Calculations on an O atom (bonded to 3 In and 1 Ga; 3.04 Å from the defect) at interstitial H (charge -1; as H on metal; nearest metals In at 1.9 Å, In at 2.3 Å, In at 2.7 Å, In at 3.2 Å and Ga at 3.4 Å) in amorphous In-Ga oxide (In:Ga = 1:1) with r²SCAN (remark: such values missed their lab check; a learned potential made the glass; usually not the lowest form at this charge) yield a nuclear quadrupole coupling constant C_Q of ¹⁷O of 1.50 MHz and a quadrupole asymmetry parameter η of 0.86.
Calculations on an O atom (bonded to 2 Ga and 1 Zn at 1.83 to 2.03 Å) in amorphous InGaZnO4 quenched at 270 K/ps (melt-quench model no. 8, without defects) with HSE06 on r2SCAN geometries (remark: such values missed their lab check; a learned potential made the glass) yield a nuclear quadrupole coupling constant C_Q of ¹⁷O of 4.34 MHz.
With r²SCAN, we obtain for an O atom (bonded to 2 In and 1 Ga; 3.50 Å from the defect) at an O vacancy (charge 0; the missing O was bonded to 1 In and 3 Ga; nearest metals Ga at 1.3 Å, In at 2.2 Å, Ga at 2.4 Å, Ga at 3.0 Å and In at 3.5 Å) in amorphous In-Ga oxide (In:Ga = 1:5) (remark: such values missed their lab check; a learned potential made the glass) a nuclear quadrupole coupling constant C_Q of ¹⁷O of 4.51 MHz and a quadrupole asymmetry parameter η of 0.52.
Calculations on an O atom (bonded to 1 In, 1 Ga and 1 Zn; 3.21 Å from the defect) at interstitial H (charge -1; as H on metal; nearest metals In at 1.8 Å, In at 1.9 Å, Zn at 2.2 Å, Zn at 2.9 Å and Zn at 3.2 Å) in non-crystalline In–Ga–Zn oxide with [In]:[Ga]:[Zn] = 1:1:2 with LAK on r2SCAN geometries (remark: such values missed their lab check; a learned potential made the glass; usually not the lowest form at this charge; includes a lasting rearrangement of the glass) yield a nuclear quadrupole coupling constant C_Q of ¹⁷O of -3.16 MHz.
With HSE06 on r2SCAN geometries, we obtain for an O atom (bonded to 1 In, 1 Ga and 1 Zn; 3.11 Å from the defect) at interstitial H (charge -1; as H on metal; nearest metals In at 1.8 Å, In at 2.3 Å, Zn at 2.4 Å, Zn at 3.0 Å and Zn at 3.1 Å) in amorphous In-Ga-Zn oxide (In:Ga:Zn = 2:1:1) (remark: such values missed their lab check; a learned potential made the glass; usually not the lowest form at this charge) a nuclear quadrupole coupling constant C_Q of ¹⁷O of 4.93 MHz.
Calculations on an O atom (bonded to 1 Ga and 3 Zn at 1.86 to 2.10 Å) in non-crystalline In–Ga–Zn oxide with [In]:[Ga]:[Zn] = 1:1:4 (melt-quench model no. 2, without defects) with LAK on r2SCAN geometries (remark: such values missed their lab check; a learned potential made the glass; the sign means little, as η is near 1) yield a nuclear quadrupole coupling constant C_Q of ¹⁷O of -2.71 MHz.
With HSE06 on r2SCAN geometries, we obtain for an O atom (bonded to 2 In, 1 Ga and 1 Zn; 2.94 Å from the defect) at an O vacancy holding one H (charge +1; as H on metal; the missing O was bonded to 2 In and 2 Zn; nearest metals Zn at 1.8 Å, In at 2.2 Å, Zn at 2.6 Å, In at 3.1 Å and Ga at 3.1 Å) in amorphous In-Ga-Zn oxide (In:Ga:Zn = 3:1:1) (remark: such values missed their lab check; a learned potential made the glass) a nuclear quadrupole coupling constant C_Q of ¹⁷O of 1.93 MHz.
Calculations on an O atom (bonded to 1 In and 3 Zn; to 1 In and 2 Zn without the defect; 3.98 Å from the defect) at interstitial H (charge -1; as a hydroxyl; nearest metals Zn at 2.4 Å, Zn at 2.5 Å, In at 2.5 Å, Zn at 2.5 Å and In at 2.9 Å) in non-crystalline In–Ga–Zn oxide with [In]:[Ga]:[Zn] = 5:1:6 with LAK on r2SCAN geometries (remark: such values missed their lab check; a learned potential made the glass; metals trap two of the electrons, and in HSE06 such forms are almost never as stable as charge +1; includes a lasting rearrangement of the glass) yield a nuclear quadrupole coupling constant C_Q of ¹⁷O of 4.46 MHz.
With LAK on r2SCAN geometries, we obtain for an O atom (bonded to 4 Ga; 2.97 Å from the defect) at an O vacancy (charge +2; the missing O was bonded to 3 Ga; nearest metals Ga at 2.3 Å, Ga at 2.4 Å, Ga at 2.7 Å, Ga at 3.0 Å and Ga at 3.3 Å) in amorphous Ga2O3 (a-Ga2O3) (remark: such values missed their lab check; a learned potential made the glass; the sign means little, as η is near 1) a nuclear quadrupole coupling constant C_Q of ¹⁷O of 3.66 MHz.
With HSE06 on r2SCAN geometries, we obtain for an O atom (bonded to 1 In, 1 Ga and 1 Zn; 3.41 Å from the defect) at interstitial H (charge +1; as a hydroxyl; nearest metals Ga at 2.2 Å, Ga at 2.5 Å, Ga at 2.7 Å, In at 2.8 Å and Ga at 3.3 Å) in non-crystalline In–Ga–Zn oxide with [In]:[Ga]:[Zn] = 2:2:1 (remark: such values missed their lab check; a learned potential made the glass) a nuclear quadrupole coupling constant C_Q of ¹⁷O of 5.29 MHz.
With r²SCAN, we obtain for an O atom (bonded to 4 In; 3.59 Å from the defect) at interstitial H (charge -1; as a hydroxyl; nearest metals Zn at 2.3 Å, Zn at 2.4 Å, In at 2.5 Å, In at 2.7 Å and In at 3.3 Å) in non-crystalline In–Ga–Zn oxide with [In]:[Ga]:[Zn] = 2:1:2 (remark: such values missed their lab check; a learned potential made the glass; metals trap two of the electrons, and in HSE06 such forms are almost never as stable as charge +1; includes a lasting rearrangement of the glass) a nuclear quadrupole coupling constant C_Q of ¹⁷O of 2.29 MHz and a quadrupole asymmetry parameter η of 0.34.
With r²SCAN, we obtain for an O atom (bonded to 2 In and 2 Zn at 1.98 to 2.27 Å) in amorphous In-Ga-Zn oxide (In:Ga:Zn = 4:2:3) (defect-free, quenched sample 6) (remark: such values missed their lab check; a learned potential made the glass) a nuclear quadrupole coupling constant C_Q of ¹⁷O of -2.49 MHz and a quadrupole asymmetry parameter η of 0.18.
With r²SCAN, we obtain for an O atom (bonded to 4 In at 2.11 to 2.21 Å) (the higher in coupling of 2 such) in amorphous In2O3 (defect-free, quenched sample 2) (remark: such values missed their lab check; a learned potential made the glass) a nuclear quadrupole coupling constant C_Q of ¹⁷O of 2.01 MHz and a quadrupole asymmetry parameter η of 0.74.
With r²SCAN, we obtain for an O atom (bonded to 3 In at 2.05 to 2.09 Å) in amorphous In-Ga-Zn oxide (In:Ga:Zn = 10:1:1) (defect-free, quenched sample 2) (remark: such values missed their lab check; a learned potential made the glass) a nuclear quadrupole coupling constant C_Q of ¹⁷O of 4.99 MHz and a quadrupole asymmetry parameter η of 0.64.
Calculations on an O atom (bonded to 3 In and 1 Zn; 3.84 Å from the defect) at an O vacancy holding one H (charge +1; as H on metal; the missing O was bonded to 4 In; nearest metals In at 2.1 Å, In at 2.2 Å, In at 2.8 Å, Zn at 3.2 Å and In at 3.2 Å) in In-Zn-O in the amorphous phase (In:Zn at. ratio 1:1) with HSE06 on r2SCAN geometries (remark: such values missed their lab check; a learned potential made the glass; includes a lasting rearrangement of the glass) yield a nuclear quadrupole coupling constant C_Q of ¹⁷O of -3.38 MHz.
With HSE06 on r2SCAN geometries, we obtain for an O atom (bonded to 1 In, 1 Ga and 1 Zn; 3.71 Å from the defect) at an O vacancy (charge +2; the missing O was bonded to 2 In and 1 Zn; nearest metals In at 2.3 Å, In at 2.6 Å, Zn at 2.8 Å, Ga at 2.9 Å and Ga at 3.4 Å) in non-crystalline In–Ga–Zn oxide with [In]:[Ga]:[Zn] = 3:2:1 (remark: such values missed their lab check; a learned potential made the glass) a nuclear quadrupole coupling constant C_Q of ¹⁷O of 4.18 MHz.
Calculations on an O atom (bonded to 2 Ga and 1 Zn at 1.84 to 1.90 Å) in non-crystalline In–Ga–Zn oxide with [In]:[Ga]:[Zn] = 1:3:2 (melt-quench model no. 1, without defects) with r2SCAN with semicore states (remark: such values missed their lab check; a learned potential made the glass) yield a nuclear quadrupole coupling constant C_Q of ¹⁷O of 5.26 MHz.
With r²SCAN, we obtain for an O atom (of a hydroxyl; neighbours Zn at 2.03 Å (which has 5 O), In at 2.18 Å (6 O), In at 2.36 Å (6 O); H at 1.000 Å; 1.0 Å from the defect) at interstitial H (charge -1; as a hydroxyl; nearest metals Zn at 2.5 Å, In at 2.6 Å, In at 2.8 Å, In at 2.9 Å and In at 2.9 Å) in In-Zn-O in the amorphous phase (In:Zn at. ratio 5:1) (remark: such values missed their lab check; a learned potential made the glass; it may ionize in a larger cell; metals trap two of the electrons, and in HSE06 such forms are almost never as stable as charge +1; includes a lasting rearrangement of the glass) a nuclear quadrupole coupling constant C_Q of ¹⁷O of -3.67 MHz and a quadrupole asymmetry parameter η of 0.66.
With HSE06 on r2SCAN geometries, we obtain for an O atom (bonded to 3 In and 1 Zn; 2.93 Å from the defect) at interstitial H (charge +1; as a hydroxyl; nearest metals Zn at 2.4 Å, In at 2.7 Å, Ga at 2.8 Å, In at 2.8 Å and Zn at 3.0 Å) in non-crystalline In–Ga–Zn oxide with [In]:[Ga]:[Zn] = 5:1:3 (remark: such values missed their lab check; a learned potential made the glass) a nuclear quadrupole coupling constant C_Q of ¹⁷O of 2.83 MHz.
With HSE06 on r2SCAN geometries, we obtain for an O atom (bonded to 3 Zn at 1.86 to 1.96 Å) in In-Zn-O in the amorphous phase (In:Zn at. ratio 1:3) (melt-quench model no. 4, without defects) (remark: such values missed their lab check; a learned potential made the glass) a nuclear quadrupole coupling constant C_Q of ¹⁷O of 4.73 MHz.
With LAK on r2SCAN geometries, we obtain for an O atom (bonded to 3 Ga; 3.65 Å from the defect) at interstitial H (charge -1; as a hydroxyl; nearest metals Ga at 2.4 Å, Ga at 2.4 Å, Ga at 2.4 Å, Ga at 2.5 Å and Ga at 2.8 Å) in non-crystalline In–Ga–Zn oxide with [In]:[Ga]:[Zn] = 1:4:1 (remark: such values missed their lab check; a learned potential made the glass; it may ionize in a larger cell; metals trap two of the electrons, and in HSE06 such forms are almost never as stable as charge +1) a nuclear quadrupole coupling constant C_Q of ¹⁷O of 3.47 MHz.